DFT results

Compound & Space group & Case & Method & Result \\
\hline
Ir$_5$V$_2$Ta$_3$Ge$_5$ & I-4m2 & - & Meep, on r²SCAN with the gap of HSE06 & wire-grid polarisation extinction ratio for 365 nm light 56.0 dB; optical transmission through the wire-grid polarizer (WGP) at 365 nm 59 % \\
3R-GaCuO$_2$ & - & temperature: 300 & r²SCAN+U & c-axis lattice thermal conductivity at 300 K from the Boltzmann transport equation with r2SCAN+U 36.27 W/mK; increase in κ$_L$ for isotopically pure versus natural material at 300 K in r2SCAN+U 1.7 % \\
CsGeSbS$_4$ & P2$_1$ & - & Meep, on r²SCAN+rVV10 with the gap of HSE06 & wire-grid polarisation extinction ratio for 193 nm light 31.9 dB; optical transmission through the wire-grid polarizer (WGP) at 193 nm 27 % \\
SnTiF$_6$ & P1 & - & DD-r²SCANH with spin-orbit coupling & theoretical energy gap 6.0 eV \\
InSbS3 & Pnma & carriers: electrons & HSE06 & m$_e$* (HSE06, lightest direction) 0.21 m_e; effective mass m* of electrons along the axis of largest mass from the HSE06 hybrid functional 1.87 m_e; assured electron density-of-states effective mass (HSE06) 0.96 m_e; electron Fermi-surface complexity factor calculated with the HSE06 hybrid functional 2.9; assured electron complexity factor (HSE06) 2.9; smallest HSE06-calculated vertical energy difference between the electron band and the next band near the CB edge 0.25 eV \\
TaTiBa$_2$O$_6$ & Fm-3m & - & r²SCAN, from the Fermi surface & mean intraband plasma frequency 2.70 eV \\
calcite-type GaBO$_3$ & R-3c & - & HSE06 & theoretical E$_g$^dir 6.36 eV \\
InBiS$_2$ & R-3m & - & HSE06 with spin-orbit coupling & HSE06+SOC band gap 0.23 eV; E$_{inv}$ (HSE06, negative for inverted bands) 0.29 eV; HSE06 topologically non-trivial gap 0.00 eV \\
Cu9Zn7Ga2 & P-31m & (11-20) surface & r²SCAN & E$_{vac}$ − E$_F$ 4.4 eV \\
V$_2$TiO$_6$ & Pnnm & - & r²SCAN+U & maximum atomic magnetic moment μ$_{max}$ 0.81 μB; μ_0M_s 0.00 T; ferromagnetic stabilization energy relative to the lowest competing magnetic order -2 meV per magnetic atom \\
MgRh2TiO6 & Pc & - & r²SCAN+U & volumetric mass density 6.20 g cm⁻³; E$_{hull}$ (compound itself excluded from the hull) 53 meV per atom \\
Sc$_2$TeS$_2$ & Immm & temperature: 300 & r²SCAN+rVV10 & c-axis phonon thermal conductivity κ$_{ph}$ at T = 300 K (Boltzmann transport equation, r²SCAN meta-GGA) 4.56 W/mK \\
Sn$_4$Mn$_4$La$_3$Sr & Pm & - & r²SCAN & bulk elastic modulus 56 GPa \\
BaO & P63/mmc & carriers: electrons & a model fitted to full electron-phonon transport (PBEsol, on bands fitted to HSE06's) & optimized power factor S²σ for electron doping (directional mean, model calibrated on full matrix elements) 1.4 μW/(cm K²) \\
Zr3BeSiB4 & P-6 & spin-orbit: if heavy & phonons alone in r²SCAN, at 300 K & r2SCAN electron-phonon resistivity at 300 K, SOC-corrected where applicable 12.74 μΩ·cm; electron mean free path λ at 300 K (r2SCAN, with any SOC correction) 28.5 nm \\
NiCs$_3$O$_3$ & P-1 & - & r²SCAN+U & ΔE$_f$ -1.3 eV per atom \\